Relaxed structures from a DFT study of Mg on Ga's site at the Ga core of the Frank partial of vacancy type in GaAs (F-43m)

They can include metastable forms and reference structures, such as a clean host or a free molecule. Learned potentials proposed many of the starting structures, and made any amorphous part.

The defect in the dipole's cell (As308Ga307Mg, charge -1), relaxed in r2SCAN:
616
Lattice="21.3215 -21.2769 -1.8854 20.0624 21.2769 1.9412 0 0 16.0337" pbc="T T T"
As 23.969 -11.873 0.05
Ga 26.288 -11.038 0.028
As 26.294 -8.582 0.032
Ga 28.542 -7.613 0.006
As 33.071 -7.458 0.03
Ga 7.864 -6.637 0.044
As 28.518 -5.207 0.02
Ga 24.016 -4.532 0.041
As 7.914 -4.167 0.032
Ga 30.557 -3.871 0.038
As 35.281 -3.738 0.049
Ga 10.278 -3.615 -0.031
Ga 3.351 -2.953 0.03
As 24.111 -2.103 0.033
Ga 29.536 -1.694 0.021
As 3.495 -0.468 0.042
As 37.712 -0.355 0.05
As 19.102 -18.342 0.091
Ga 21.488 -17.578 0.094
As 21.58 -15.115 0.072
Ga 23.937 -14.335 0.06
Ga 16.94 -14.102 0.077
As 16.999 -11.637 0.071
Ga 19.345 -10.947 0.065
Ga 12.426 -10.403 0.077
As 19.381 -8.498 0.063
As 12.444 -7.948 0.089
Ga 21.704 -7.75 0.053
Ga 14.813 -7.39 0.059
Ga 35.275 -6.264 0.051
As 21.714 -5.308 0.053
As 14.847 -4.959 0.061
Ga 17.193 -4.327 0.067
Ga 37.638 -2.852 0.055
As 17.246 -1.91 0.089
Ga 19.562 -1.17 0.065
Ga 26.378 -1.207 0.054
Ga 12.703 -0.595 0.095
Ga 14.953 2.114 0.216
As 12.596 1.736 0.872
Ga 9.474 7.565 1.785
As 7.359 6.183 1.938
As 14.095 7.651 1.923
As 9.535 10.023 1.874
As 16.309 11.023 1.949
Ga 11.687 11.331 1.911
Ga 27.459 -14.29 2.034
As 27.474 -11.789 2.039
Ga 29.69 -10.627 2.013
As 29.765 -8.165 2.029
Ga 25.154 -7.764 2.04
Ga 31.897 -6.785 2.039
As 25.158 -5.316 2.042
Ga 27.426 -4.405 2.038
As 31.892 -4.278 2.04
As 4.503 -3.83 2.033
Ga 6.893 -3.164 2.034
Ga 34.056 -2.938 2.047
Ga 23.006 -1.24 2.042
As 7.171 -0.65 2.023
As 34.068 -0.31 2.042
Ga 4.811 0.32 2.021
Ga 31.87 0.984 2.026
As 22.999 1.186 2.037
As 4.966 2.821 2.01
As 32.149 3.471 2.019
Ga 7.374 3.608 2.017
Ga 34.532 4.027 2.023
As 25.296 4.361 2.015
As 18.541 4.523 2.043
Ga 27.641 4.921 2.009
Ga 20.835 5.297 2.016
As 34.647 6.516 2.013
As 27.72 7.359 2.002
As 20.847 7.741 1.993
Ga 30.096 7.863 2.005
Ga 23.157 8.494 2.002
Ga 16.341 8.58 1.961
As 30.121 10.322 1.998
As 23.184 10.937 1.987
Ga 25.526 11.61 1.99
Ga 18.614 11.865 1.964
As 25.561 14.058 1.979
As 18.637 14.322 1.955
Ga 20.976 15.107 1.966
As 21.043 17.568 1.959
As 22.676 -18.405 2.102
Ga 17.93 -17.492 2.094
As 25.116 -15.146 2.067
As 18.058 -15.012 2.081
Ga 20.419 -14.276 2.078
As 20.478 -11.813 2.068
As 13.544 -11.337 2.071
Ga 22.814 -11.043 2.057
Ga 15.896 -10.716 2.074
As 22.844 -8.586 2.054
As 15.923 -8.265 2.074
As 8.957 -7.566 2.055
Ga 18.27 -7.62 2.067
Ga 11.307 -6.963 2.064
As 18.299 -5.184 2.071
As 11.323 -4.479 2.07
Ga 20.614 -4.448 2.058
Ga 13.733 -4.114 2.067
As 20.696 -2.013 2.059
As 27.75 -1.985 2.05
As 13.706 -1.72 2.075
Ga 16.085 -1.077 2.081
Ga 38.949 0.455 2.052
As 16.247 1.314 2.096
Ga 25.321 1.949 2.06
Ga 18.512 2.092 2.066
Ga 13.998 5.257 2.126
As 11.572 4.742 2.535
As 12.739 1.497 3.386
As 10.851 6.878 3.661
Ga 12.899 8.275 3.904
As 12.893 10.707 3.921
As 15.149 14.247 3.942
As 17.503 17.598 3.948
As 19.968 20.879 3.949
Ga 26.276 -11.041 4.045
As 26.286 -8.584 4.047
As 12.447 -7.937 4.045
Ga 28.523 -7.596 4.031
As 33.079 -7.476 4.039
As 28.516 -5.202 4.046
Ga 24.021 -4.541 4.048
Ga 30.565 -3.882 4.048
As 35.283 -3.74 4.048
Ga 3.352 -2.955 4.028
Ga 29.54 -1.71 4.009
Ga 26.375 -1.233 4.042
As 3.5 -0.472 4
Ga 1.161 0.399 3.996
As 30.532 0.489 4.036
Ga 35.357 0.51 4.037
Ga 21.866 2.014 4.038
Ga 15.036 2.109 4.03
As 8.551 2.614 4.045
As 35.612 3.044 4.032
Ga 3.746 3.654 3.996
As 28.73 4.114 4.038
As 21.916 4.451 4.034
Ga 31.116 4.474 4.036
Ga 24.226 5.19 4.035
Ga 17.436 5.344 4.044
As 31.205 6.934 4.016
Ga 33.567 7.479 4.019
As 24.269 7.624 4.001
As 17.44 7.778 3.987
Ga 26.609 8.274 3.986
Ga 19.738 8.583 3.997
As 26.639 10.71 3.987
As 19.748 11.034 3.976
Ga 29.013 11.25 4
Ga 15.133 11.769 3.951
Ga 22.073 11.804 3.986
As 22.117 14.261 3.974
Ga 24.471 14.973 3.984
Ga 17.466 15.129 3.956
Ga 19.869 18.402 3.957
As 19.103 -18.343 4.102
Ga 21.489 -17.582 4.107
As 21.578 -15.119 4.085
Ga 23.934 -14.341 4.075
Ga 16.937 -14.107 4.082
As 23.961 -11.877 4.063
As 16.999 -11.641 4.075
Ga 19.345 -10.948 4.072
Ga 12.432 -10.392 4.06
As 19.382 -8.499 4.069
Ga 21.706 -7.751 4.059
Ga 14.812 -7.369 4.084
Ga 7.856 -6.635 4.059
Ga 35.277 -6.267 4.057
As 21.717 -5.308 4.06
As 14.84 -4.932 4.094
Ga 17.192 -4.323 4.076
As 7.899 -4.162 4.063
Ga 37.638 -2.851 4.063
As 24.107 -2.109 4.052
As 17.249 -1.905 4.066
Ga 19.564 -1.165 4.053
Ga 12.707 -0.788 4.134
As 37.71 -0.354 4.054
Ga 8.246 0.113 4.147
As 26.398 1.147 4.071
As 19.561 1.265 4.09
As 15.172 4.502 4.087
Ga 10.267 -3.641 4.176
Ga 11.024 3.091 4.25
As 10.35 -1.222 4.815
Ga 28.616 1.825 4.801
Ga 9.561 7.321 5.786
As 9.601 9.868 5.83
As 7.347 6.145 5.901
As 13.995 7.522 5.938
Ga 11.689 11.305 5.924
Ga 27.493 -14.313 6.048
As 27.49 -11.809 6.036
Ga 29.722 -10.679 5.957
As 29.785 -8.206 6.004
Ga 31.9 -6.793 6.038
Ga 27.419 -4.387 6.046
As 31.902 -4.284 6.046
As 4.467 -3.846 6.041
As 27.752 -1.961 6.045
As 34.125 -0.342 6.049
Ga 4.664 0.34 6.03
Ga 31.925 0.863 6.04
Ga 25.214 1.904 6.038
As 4.949 2.822 5.999
As 32.147 3.407 6.03
Ga 7.373 3.599 6.018
Ga 34.518 4.017 6.035
As 25.336 4.338 6.028
Ga 27.666 5.053 6.025
Ga 20.814 5.287 6.042
As 34.643 6.507 6.026
As 27.705 7.453 6.012
As 20.858 7.733 5.998
Ga 30.1 7.879 6.015
Ga 16.252 8.513 5.98
Ga 23.17 8.481 6.003
As 30.128 10.335 6.007
As 23.186 10.926 5.989
As 16.283 10.977 5.962
Ga 25.53 11.586 5.996
Ga 18.592 11.842 5.975
As 25.56 14.041 5.99
As 18.626 14.307 5.963
Ga 20.966 15.102 5.972
As 21.041 17.564 5.962
As 22.688 -18.404 6.115
Ga 17.928 -17.49 6.102
As 25.134 -15.148 6.075
As 18.055 -15.01 6.09
Ga 20.415 -14.275 6.086
As 20.476 -11.812 6.077
As 13.534 -11.316 6.078
Ga 22.811 -11.04 6.067
Ga 15.894 -10.729 6.079
As 22.842 -8.583 6.064
As 15.925 -8.284 6.076
Ga 25.153 -7.761 6.052
As 8.971 -7.572 6.061
Ga 18.269 -7.625 6.075
Ga 11.356 -7.091 6.077
As 25.157 -5.312 6.054
As 18.295 -5.191 6.077
As 11.41 -4.663 6.083
Ga 20.609 -4.456 6.065
Ga 13.746 -4.01 6.1
Ga 6.835 -3.165 6.064
Ga 34.074 -2.956 6.054
As 20.664 -2.023 6.067
As 13.856 -1.566 6.142
Ga 22.978 -1.257 6.055
Ga 16.207 -1.033 6.088
As 6.922 -0.635 6.083
Ga 38.958 0.452 6.06
As 22.934 1.169 6.05
As 16.055 1.37 6.134
Ga 18.392 2.107 6.079
As 18.51 4.534 6.069
Ga 13.901 5.074 6.072
As 12.106 3.435 6.381
As 10.381 -1.186 7.341
Ga 28.616 1.827 7.272
As 10.706 6.857 7.844
Ga 12.832 8.197 7.937
As 12.876 10.658 7.935
Ga 26.289 -11.042 8.045
As 26.295 -8.586 8.049
Ga 28.548 -7.629 8.02
As 28.529 -5.225 8.03
As 7.914 -4.167 8.048
Ga 30.567 -3.884 8.045
Ga 10.278 -3.615 7.985
Ga 3.352 -2.953 8.047
Ga 26.372 -1.228 8.04
Ga 8.333 0.208 7.963
Ga 1.159 0.4 8.035
As 30.53 0.489 8.041
As 26.398 1.151 8.006
As 8.584 2.82 8.045
As 35.612 3.042 8.039
Ga 3.765 3.653 8.005
As 28.73 4.121 8.017
As 21.924 4.449 8.042
Ga 31.117 4.475 8.02
Ga 24.23 5.189 8.021
As 31.205 6.936 8.019
Ga 33.564 7.493 8.024
As 24.267 7.623 8.012
As 17.448 7.778 7.981
Ga 26.607 8.271 8.035
Ga 19.743 8.58 7.993
As 26.636 10.707 8.012
As 19.749 11.03 7.98
Ga 29.008 11.248 8.01
Ga 15.112 11.754 7.957
Ga 22.071 11.799 7.987
As 15.143 14.24 7.952
As 22.108 14.254 7.978
Ga 24.458 14.962 7.986
Ga 17.463 15.127 7.964
As 17.505 17.599 7.956
Ga 19.876 18.405 7.965
As 19.993 20.882 7.957
As 19.102 -18.342 8.108
Ga 21.488 -17.578 8.11
As 21.579 -15.116 8.089
Ga 23.937 -14.337 8.076
Ga 16.94 -14.101 8.093
As 23.968 -11.875 8.066
As 17 -11.635 8.087
Ga 19.345 -10.946 8.081
Ga 12.427 -10.402 8.094
As 19.381 -8.497 8.079
As 12.446 -7.946 8.106
Ga 21.704 -7.749 8.069
As 33.074 -7.463 8.051
Ga 14.814 -7.388 8.076
Ga 7.864 -6.637 8.059
Ga 35.275 -6.266 8.069
As 21.714 -5.306 8.07
As 14.849 -4.957 8.077
Ga 24.017 -4.539 8.058
Ga 17.196 -4.325 8.084
As 35.283 -3.739 8.068
Ga 37.639 -2.853 8.072
As 24.105 -2.107 8.058
As 17.249 -1.908 8.106
Ga 29.541 -1.712 8.059
Ga 19.565 -1.171 8.087
Ga 12.702 -0.595 8.111
As 3.495 -0.468 8.059
As 37.71 -0.356 8.065
Ga 35.357 0.509 8.061
As 19.567 1.26 8.054
Ga 21.869 2.012 8.066
As 15.112 4.518 8.116
Ga 17.391 5.346 8.079
Ga 14.946 2.115 8.229
Ga 10.731 4.351 8.162
As 12.592 1.735 8.887
Ga 9.474 7.562 9.805
As 14.095 7.651 9.941
As 9.536 10.02 9.895
Ga 11.688 11.327 9.93
Ga 29.689 -10.626 10.033
As 29.765 -8.165 10.05
Ga 27.426 -4.407 10.03
As 4.504 -3.831 10.049
As 27.75 -1.987 10.024
As 7.171 -0.65 10.04
Ga 4.811 0.319 10.038
Ga 25.318 1.95 10.017
As 4.966 2.82 10.027
As 32.149 3.472 10.04
Ga 7.374 3.607 10.034
Ga 34.532 4.028 10.041
As 25.296 4.362 10.045
Ga 27.641 4.921 10.047
As 7.358 6.181 9.956
As 34.647 6.517 10.029
As 27.72 7.36 10.024
As 20.847 7.74 10.008
Ga 30.097 7.863 10.026
Ga 23.157 8.495 10.007
Ga 16.341 8.58 9.98
As 30.122 10.323 10.016
As 23.184 10.937 9.994
As 16.309 11.022 9.967
Ga 25.526 11.61 10.004
Ga 18.614 11.864 9.981
As 25.561 14.058 9.993
As 18.637 14.322 9.972
Ga 20.975 15.107 9.982
As 21.043 17.567 9.975
As 22.676 -18.405 10.119
Ga 17.931 -17.491 10.11
As 25.116 -15.146 10.084
As 18.059 -15.012 10.097
Ga 20.419 -14.276 10.094
Ga 27.458 -14.29 10.052
As 20.478 -11.813 10.084
As 27.474 -11.789 10.057
As 13.547 -11.333 10.088
Ga 22.814 -11.043 10.073
Ga 15.898 -10.714 10.09
As 22.844 -8.586 10.07
As 15.924 -8.263 10.091
Ga 25.154 -7.765 10.055
As 8.959 -7.56 10.071
Ga 18.272 -7.618 10.084
Ga 11.309 -6.959 10.08
Ga 31.897 -6.785 10.058
As 25.158 -5.317 10.058
As 18.299 -5.183 10.088
As 11.324 -4.476 10.086
Ga 20.614 -4.447 10.078
As 31.892 -4.278 10.057
Ga 13.734 -4.113 10.083
Ga 6.893 -3.163 10.05
Ga 34.056 -2.938 10.064
As 20.695 -2.012 10.081
As 13.706 -1.718 10.091
Ga 23.005 -1.239 10.071
Ga 16.085 -1.076 10.098
As 34.068 -0.31 10.056
Ga 38.949 0.454 10.068
Ga 31.869 0.985 10.05
As 22.997 1.187 10.07
As 16.246 1.315 10.103
Ga 18.512 2.093 10.073
As 18.54 4.523 10.059
Ga 13.997 5.257 10.143
Ga 20.835 5.296 10.052
As 11.572 4.741 10.553
As 12.742 1.498 11.402
As 10.851 6.878 11.68
As 26.458 1.129 11.95
Ga 12.9 8.274 11.923
As 12.894 10.706 11.942
Ga 28.518 -7.58 12.046
Ga 3.352 -2.956 12.045
Ga 26.379 -1.215 12.026
As 3.5 -0.472 12.017
Ga 1.16 0.399 12.013
Ga 15.04 2.108 12.044
As 35.613 3.046 12.049
Ga 3.746 3.653 12.013
As 31.209 6.939 12.034
Ga 33.57 7.481 12.036
As 24.265 7.646 12.005
As 17.443 7.776 12.003
Ga 26.608 8.285 12.005
Ga 19.741 8.583 12.015
As 26.641 10.72 12.001
As 19.75 11.034 11.992
Ga 29.016 11.256 12.017
Ga 15.133 11.768 11.97
Ga 22.075 11.801 12
As 15.15 14.246 11.961
As 22.119 14.259 11.989
Ga 24.472 14.973 12
Ga 17.467 15.128 11.973
As 17.503 17.598 11.966
Ga 19.87 18.401 11.975
As 19.968 20.878 11.965
As 19.103 -18.343 12.119
Ga 21.489 -17.581 12.124
As 21.578 -15.118 12.102
Ga 23.934 -14.339 12.092
Ga 16.939 -14.106 12.099
As 23.961 -11.875 12.08
As 17 -11.64 12.092
Ga 26.276 -11.038 12.062
Ga 19.346 -10.948 12.089
Ga 12.441 -10.382 12.076
As 26.285 -8.579 12.064
As 19.382 -8.499 12.086
As 12.452 -7.928 12.061
Ga 21.706 -7.751 12.076
As 33.077 -7.471 12.06
Ga 14.815 -7.366 12.101
Ga 7.857 -6.632 12.076
Ga 35.276 -6.266 12.074
As 21.718 -5.309 12.078
As 28.504 -5.184 12.056
As 14.84 -4.93 12.11
Ga 24.02 -4.533 12.064
Ga 17.191 -4.322 12.093
As 7.899 -4.159 12.08
Ga 30.555 -3.868 12.055
As 35.282 -3.739 12.066
Ga 37.637 -2.851 12.08
As 24.111 -2.105 12.076
As 17.247 -1.905 12.083
Ga 29.534 -1.692 12.05
Ga 19.562 -1.163 12.076
As 37.71 -0.354 12.07
As 30.544 0.499 12.062
Ga 35.359 0.512 12.053
As 19.545 1.267 12.096
Ga 21.853 2 12.09
As 8.552 2.614 12.062
As 28.726 4.127 12.078
As 21.926 4.445 12.055
As 15.173 4.501 12.104
Ga 31.11 4.477 12.057
Ga 24.231 5.218 12.075
Ga 17.438 5.341 12.064
Ga 10.268 -3.639 12.193
Ga 12.708 -0.787 12.151
Ga 8.246 0.113 12.165
Ga 11.027 3.089 12.268
As 10.351 -1.22 12.833
Ga 28.6 1.821 12.808
Ga 9.56 7.325 13.804
As 9.601 9.872 13.85
As 7.347 6.146 13.918
Ga 11.688 11.309 13.943
Ga 29.718 -10.668 13.974
As 29.778 -8.192 14.021
Ga 4.664 0.341 14.047
Mg 25.283 1.889 14.049
As 4.949 2.823 14.016
As 32.15 3.412 14.047
Ga 7.374 3.6 14.035
As 25.345 4.408 14.042
Ga 27.647 5.107 14.042
As 34.646 6.51 14.043
As 13.997 7.52 13.956
As 27.728 7.497 14.029
As 20.861 7.731 14.015
Ga 30.116 7.902 14.032
Ga 16.255 8.511 13.997
Ga 23.172 8.486 14.02
As 30.14 10.353 14.024
As 23.187 10.93 14.006
As 16.285 10.976 13.979
Ga 25.532 11.59 14.013
Ga 18.594 11.842 13.992
As 25.561 14.044 14.007
As 18.628 14.306 13.981
Ga 20.968 15.099 13.989
As 21.042 17.562 13.979
As 22.688 -18.403 14.131
Ga 17.929 -17.49 14.119
As 25.134 -15.147 14.092
As 18.056 -15.009 14.107
Ga 20.415 -14.275 14.103
Ga 27.492 -14.31 14.064
As 20.476 -11.811 14.094
As 27.489 -11.804 14.053
As 13.535 -11.315 14.094
Ga 22.811 -11.038 14.084
Ga 15.894 -10.731 14.096
As 22.843 -8.581 14.081
As 15.922 -8.287 14.093
Ga 25.152 -7.754 14.069
As 8.973 -7.567 14.078
Ga 18.265 -7.631 14.092
Ga 11.358 -7.088 14.094
Ga 31.894 -6.779 14.055
As 25.157 -5.306 14.07
As 18.286 -5.201 14.094
As 11.41 -4.66 14.101
Ga 20.598 -4.469 14.082
Ga 27.414 -4.364 14.063
As 31.888 -4.267 14.063
Ga 13.746 -4.009 14.118
As 4.468 -3.846 14.059
Ga 6.835 -3.164 14.081
Ga 34.07 -2.953 14.071
As 20.651 -2.045 14.085
As 27.744 -1.936 14.061
Ga 22.951 -1.244 14.073
Ga 16.207 -1.033 14.104
As 6.922 -0.634 14.101
As 34.133 -0.34 14.066
Ga 38.958 0.453 14.076
Ga 31.94 0.868 14.058
As 22.907 1.149 14.07
Ga 18.392 2.105 14.096
Ga 34.519 4.021 14.052
As 18.515 4.532 14.086
Ga 13.902 5.071 14.09
Ga 20.822 5.284 14.058
As 13.856 -1.566 14.159
As 16.055 1.369 14.151
As 12.108 3.431 14.4
Ga 28.598 1.822 15.299
As 10.381 -1.185 15.359
As 10.707 6.858 15.86
Ga 8.333 0.209 15.98
As 30.542 0.499 16.049
Ga 3.766 3.655 16.022
As 28.724 4.133 16.012
Ga 31.11 4.478 16.034
Ga 24.237 5.214 16.013
As 31.208 6.94 16.034
Ga 33.565 7.494 16.041
As 24.262 7.644 16.042
As 17.451 7.776 15.998
Ga 12.834 8.197 15.952
Ga 26.606 8.281 16.049
Ga 19.747 8.58 16.008
As 12.877 10.659 15.952
As 26.638 10.716 16.031
As 19.75 11.03 15.998
Ga 29.01 11.253 16.027
Ga 15.113 11.754 15.973
Ga 22.073 11.797 16.007
As 15.143 14.241 15.968
As 22.109 14.252 15.998
Ga 24.459 14.962 16.004
Ga 17.463 15.127 15.98
As 17.504 17.599 15.972
Ga 19.876 18.404 15.982
As 19.993 20.882 15.973
Ga 1.158 0.401 16.052
Ga 35.359 0.51 16.079
As 19.553 1.26 16.081
Ga 21.857 1.998 16.053
As 8.584 2.821 16.062
As 35.613 3.043 16.056
As 21.935 4.442 16.055
As 15.114 4.517 16.133
Ga 17.393 5.344 16.094
As 26.453 1.136 16.154
Ga 10.732 4.352 16.177
